Computed values

crystal, symmetry, case, theory, remark, result
cubic copper zinc nitride (Cu6Zn2N), "Fm-3m, no. 225", -, r2SCAN, -, bulk resistivity at room temperature 58.3 μΩ-cm
cubic barium iron hydride (Ba2FeH6), "Fm-3m, no. 225", -, PET-OMat-S (machine-learned potential), -, Voigt–Reuss–Hill shear modulus 21.61 GPa; E_Hill 55.20 GPa; c11 78.44 GPa; c12 22.64 GPa; c44 18.20 GPa; polycrystalline Poisson's ratio ν (Hill average) 0.277
hexagonal sodium aluminum silicide (NaAlSi), "P-6m2, no. 187", -, PBEsol, -, formation enthalpy 0.05 eV per atom
trigonal hafnium zirconium carbide (HfZrC), "P3m1, no. 156", -, RPA@r²SCAN, -, formation enthalpy -0.68 eV per atom
VNbWP3, R3, -, PBEsol+DMFT, -, maximum long-time d-shell magnetic moment in the paramagnetic phase 0.207 μ_B; maximum equal-time d-shell moment 1.849 μ_B; mass enhancement factor 1.152
cubic calcium gold antimonide (Ca2AuSb), "Fm-3m, no. 225", -, r2SCAN, -, polycrystalline Poisson's ratio ν (Hill average) 0.254; v_L (polycrystal) 3.733 km/s; transverse acoustic velocity v_T in polycrystalline form 2.142 km/s; Debye temperature from elastic wave velocities 238.0 K
cubic Cu3Sn intermetallic, "Pm-3m, no. 221", -, optB88-vdW, -, density of electronic states g(E) within roughly 0.2 eV on either side of the Fermi level 0.315 states/eV per atom; avg. Fermi velocity v_F 10.47 10⁵ m/s
Ir2In2B, Immm, at 4.5 GPa, PBEsol, -, mean atomic volume 15.3 A^3/atom
TaPt5, C2/m, +3% biaxial strain in the (001) plane, vdW-DF3-opt2, -, density of electronic states g(E) within roughly 0.2 eV on either side of the Fermi level 0.678 states/eV per atom; energy difference ΔE with respect to the unstrained lattice 27.71 meV per atom; average of the two in-plane principal stresses (tension taken as positive) 9.268 GPa
LaGaAl, P63/mmc, -, PBEsol, -, unit cell dimension a 4.338 angstrom; unit-cell parameter c 8.758 angstrom; density 5.481 g/cm3; mean NN distance 2.779 angstrom
PdAuIn2, P4/mmm, on the lattice of PdNiIn2, vdW-DF-cx, -, calculated E_g 0.00 eV
trigonal lead nickel fluoride (Pb2NiF6), "P-3, no. 147", -, rVV10, without LO-TO splitting, ω_max(Γ) 400 cm⁻¹
monoclinic barium yttrium lutetium oxide (Ba4Y3LuO10), "Cm, no. 8", (010) in-plane biaxial strain of -3%, DSH+SOC, -, calculated E_g 5.38 eV
tetragonal Mg2Sc2Au2AgZn, "P-4m2, no. 115", -, HSE06, -, mean atomic volume 18.5 A^3/atom
IrRhIn2, P4/mmm, -, HSE06, -, minimum optical phonon frequency ω_min at the Γ point (imaginary modes negative) 77.73 cm⁻¹
LiZnSbO4, I-4, -, r²SCAN+rVV10, -, formation enthalpy -1.61 eV per atom